First-principles data

When a free-standing wire, 0.63 nm across and running along [001], of tetragonal TiAl [#123] (indices of the four-atom cell, 8 atoms per repeat, as Al4Ti4) is calculated with RPBE on rescaled r²SCAN geometries, the density of states at the Fermi level is 0.684 states/(eV atom).
When SF$_{3}$⁻(g) → SF$_{2}$⁻(g) + F(g) is calculated with ωB97M-V//ωB97X-D3(BJ) (remark: not checked against measurements), the D(0 K) is 3.97 eV.
We ran RPBE-D3//r²SCAN+rVV10 on H$_{2}$O on β-Si$_{3}$N$_{4}$(0001) with 6.0 Cl and 6.0 NH per nm² (coverage 0.67 per nm², reacted: split into OH (on Si) and HCl (with Cl from the surface, unbound), 1 O-H bond opened) (remark: not checked against measurements; other products may be lower) and found that its reactive adsorption energy relative to the gas-phase molecule (negative = exothermic) is -0.39 eV.
We ran r²SCAN+rVV10 on a full inhibitor layer of butyltrihydroxysilane (bound by Si(nBu)(OH)3 + H* → SiC4H11O2* + H2O) on amorphous SiO$_{2}$ with 4.1 OH/nm² (2.8 molecules per nm² in a 1.45 nm² surface cell) (remark: one patch of a glass that a learned potential made; the slab has a lower form) and found that its largest pinhole diameter after desorption of the least strongly bound molecule is 3.5 Å, its surface coverage θ from the molecules' van der Waals radii is 0.89, its largest opening diameter is 2.5 Å and its mean top-atom height of the adsorbed molecules above the surface is 4.8 Å.
When gaseous TeH(NHMe) is calculated with PBE0-D3(BJ), the dipole moment of the molecule, μ is 1.22 D, the highest occupied molecular orbital (HOMO) energy is -6.28 eV, the computed H-L gap is 5.21 eV, the zero-point vibrational energy is 159.5 kJ/mol, the standard-state entropy at 298 K is 309 J/(mol K) and the harmonic frequency of the mode with the highest IR intensity is 2054 cm⁻¹.
When gaseous Sb(OMe) (name: methoxoantimony) is calculated with ωB97M-V//ωB97X-D3(BJ), the multiplicity of the most stable spin state is 3.
When the recoil ejection of Cl from the surface of Si(100)-(2×1), with one OH and one H on each dimer, and every OH on the same side of the row, then modified (OH replaced by Cl: 1.7 per nm²) (kick along the outward normal to the Cl atom, which has 1 Cl-Si bond to the surface and lies 0.10 Å below the highest atom, 1.18 nm² cell at 0 K, one trajectory after a recoil of 5.115 eV) is calculated with r²SCAN molecular dynamics, the sphere-integrated magnetic moment on the Cl after 10.3 fs is 0.00 μB, the sphere-integrated magnetic moment on the Cl after 22.3 fs is 0.00 μB, the sphere-integrated magnetic moment on the Cl after 34.3 fs is 0.00 μB, the sphere-integrated magnetic moment on the Cl after 50.8 fs is 0.00 μB and the sphere-integrated magnetic moment on the Cl after 70.3 fs is 0.37 μB.
We ran r²SCAN+rVV10 on the etch step *Al + *OH + HCl(g) → *Al-Cl + H2O(g) (HCl turning OH into H2O) on amorphous Al2O3 with 7.2 OH per nm² (1.11 nm² cell) (remark: one patch of a glass that a learned potential made; the surface is metastable, as it has a lower form) and found that its bond distance of the new Al–Cl bond in the final state is 2.14 Å.
When a Ni atom occupying a C lattice site (NiC) in 4H-SiC (4H crystal, defect of charge +2, Ni shifted off the k-type C site as in a vacancy-interstitial complex, carrier-phonon scattering omitted, orientation-averaged) is calculated with HSE06 (partly with r²SCAN force constants) + T-matrix and Boltzmann transport (remark: the same calculation in r2SCAN missed its lab check on dopants that give free carriers; the defect's scattering is probably a little low; from a small supercell, whose images affect the defect strongly), the defect concentration giving Δκ$_{L}$/κ$_{L}$,0 = −10% at 300 K is 1.4e+18 cm^-3 and the defect concentration giving Δκ$_{L}$/κ$_{L}$,0 = −50% at 300 K is 2.6e+19 cm^-3.
We ran r²SCAN + T-matrix and Boltzmann transport on a Pt atom occupying a Ge lattice site (PtGe) in zinc-blende GeSi (ordered host, 1×10²⁰ defects per cm³ in charge state 0) (remark: this method missed its lab check; rough, as its electronic state depends on the k-points; the real, disordered material conducts heat much less well; rough, as an atom is too loosely held to be harmonic) and found that its phononic thermal conductivity k$_{ph}$ at 200 K is 20.0 W/m·K, its phononic thermal conductivity k$_{ph}$ at 400 K is 17.2 W/m·K and its phononic thermal conductivity k$_{ph}$ at 600 K is 14.9 W/m·K.
When a Ga atom (with a share of the trapped electrons; neighbours O at 1.85, 1.86 and 1.88 Å; nearest metal In at 2.69 Å; 1.16 Å from the defect) at an O vacancy (charge 0; the missing O was bonded to 2 In and 1 Ga; nearest metals Ga at 1.2 Å, In at 1.8 Å, In at 2.6 Å, Ga at 3.3 Å and Zn at 3.6 Å) in low-density amorphous InGaZnO$_{4}$ (5.53 g/cm³) is calculated with HSE06 ΔSCF on r²SCAN geometries (remark: not checked against measurements; a learned potential made the glass), the Ga 2p binding energy relative to the average for gallium in the defect-free film is -0.87 eV.
When atomic O adsorbed on hydroxylated monoclinic HfO2(-111), with 2.3 terminal OH, 2.3 bridging OH and 2.3 H2O per nm² (coverage of 0.76 nm⁻²) is calculated with r²SCAN+rVV10, the net Bader charge of the adsorbate is -0.64 e, the adsorption-induced vacuum level shift is 0.04 eV and the unsigned net spin moment of the adsorbate by Hirshfeld population analysis is 0.00 μB.
We ran LC-ωPBE-D3(BJ)/SMD//B3LYP-D4 on In-O cleavage by H$_{3}$PO$_{4}$(aq) in a model of In silicate (cluster: [In(OH)$_{3}$-OSi(OH)$_{3}$]⁻) (3 additional explicit waters, etchant concentration 1 mol/L, via initial coordination of the entering group to the metal) (remark: this method missed its lab check; includes the metal's uptake of water; the metal may hold too few waters; forms with a further bridge, which can be much lower, were left out) and found that its G(reactant complex) − G(separated reactants) at 25 °C is -53.2 kJ/mol, its G(first intermediate) − G(separated reactants) at 25 °C (intermediate with the bond intact and a new non-water group on the metal) is -65.1 kJ/mol, its ΔG‡(TS2, H transfer) measured from the separated reactants at 25 °C is -51.5 kJ/mol, its ΔG(IM2) relative to isolated reactants (bond unbroken, new metal-bound group other than H₂O, T = 25 °C) is -54.0 kJ/mol, its Gibbs energy ΔG of the In–O bond-breaking transition state TS3 at 25 °C referenced to infinitely separated reactants is -31.3 kJ/mol and its Gibbs free energy of the product complex relative to the separated reactants at 25 °C is -42.4 kJ/mol.
We ran harmonic transition-state theory on rev-vdW-DF2 on the decomposition of surface-bound AlHCl to surface-bound AlCl and hydrogen adatom on Ru(0001) (remark: this method missed its lab check on barriers) and found that its log10 k$_{b}$ (s⁻¹ per site, unit coverages) at 300 °C is 12.3.
When gaseous MgI2 (name: magnesium diiodide) is calculated with ωB97M-V//ωB97X-D3(BJ), the vertical ionization potential is 9.72 eV.
When the reaction O-H* + SiH(NMe2)3 → O-SiH(NMe2)2* + HNMe2 (first ligand exchange) on m-ZrO$_{2}$($\bar{1}$11) surface hydroxylated with 4.5 bridge-bonded OH per nm² (1.33 nm² surface cell) is calculated with rev-vdW-DF2//r²SCAN+rVV10 (remark: not checked against measurements; a more strongly bound state lies off this path), the pre-reaction adsorption energy, negative when bound is -0.90 eV.